1. ErSi/ZnSe (110) interface: r2SCAN with HSE06 band edges (remark: this method failed a lab check: a barrier's change between two contacts on one III–V crystal; this method failed a lab check: a barrier's change between two nitrides or other such compounds on Si or Ge; 4f levels left out) electron Schottky barrier 0.0734 eV, hole Schottky barrier 2.22 eV
2. BiYO₃/Sr₀.₅Pb₀.₅HfO₃ heterojunction, strained to Sr₀.₅Pb₀.₅HfO₃ (001): a dielectric-dependent hybrid with spin–orbit coupling (remark: this method failed a lab check: barrier for electrons) barrier height for electrons going from BiYO₃ to Sr₀.₅Pb₀.₅HfO₃ 0.437 eV
3. orthorhombic RuSb₂ (010)/columbite MgNb₂O₆ (100) junction: r2SCAN+rVV10 with HSE06 band edges barrier height for holes going from RuSb₂ to MgNb₂O₆ 2.80 eV, barrier height for electrons going from MgNb₂O₆ to RuSb₂ -1.86 eV
4. monoclinic Ta₂O₅ (110) contacted by trigonal PtSe₂ (0001), lattice match 3: r2SCAN+rVV10 with HSE06 band edges (remark: this method failed a lab check: a barrier's change between two metals on one substrate) electron Schottky barrier 2.71 eV, hole Schottky barrier 1.98 eV